First-principles data

Within ωB97M-V//ωB97X-D3(BJ), the gas-phase dissociation MoCp2(NH2)⁺ → MoCp(NH2) + Cp⁺ (remark: not checked against measurements) is found to have a fragmentation energy at 0 K of 6.65 eV.
Within ωB97M-V//ωB97X-D3(BJ), gas-phase fragmentation of the NbF5(CO)⁻ anion to F⁻ and neutral NbF4(CO) (remark: not checked against measurements) is found to have a fragmentation energy at 0 K of 3.94 eV.
Within ωB97M-V//ωB97X-D3(BJ), the gas-phase dissociation MoCl(NMe2)⁺ → Mo(NMe2) + Cl⁺ (remark: not checked against measurements) is found to have a fragmentation energy at 0 K of 10.67 eV.
the gas-phase dissociation NtBu⁺ (rearranged) → (CH3)2CN⁺ (rearranged) + CH3 (parent molecule: tert-butylnitrene) was studied in ωB97M-V//ωB97X-D3(BJ) (remark: not checked against measurements), where its fragmentation energy at 0 K equals 0.96 eV.
the dissociation of SiCl(NCO)⁻ into Si(NCO)⁻ and Cl in the gas phase was studied in ωB97M-V//ωB97X-D3(BJ) (remark: not checked against measurements), where its fragmentation energy at 0 K equals 4.48 eV.
the gas-phase dissociation Ru(allyl)Cl(CO)3⁻ (rearranged) → Ru(allyl)Cl(CO)2⁻ + CO was studied in ωB97M-V//ωB97X-D3(BJ) (remark: not checked against measurements), where its fragmentation energy at 0 K equals 0.55 eV.
Within ωB97M-V//ωB97X-D3(BJ), the gas-phase dissociation SiMeBr3⁺ → SiMeBr2⁺ + Br (remark: not checked against measurements) is found to have a fragmentation energy at 0 K of 0.98 eV.
Within ωB97M-V//ωB97X-D3(BJ), the gas-phase dissociation ClOF⁺ → ClF⁺ + O (remark: not checked against measurements) is found to have a fragmentation energy at 0 K of 3.53 eV.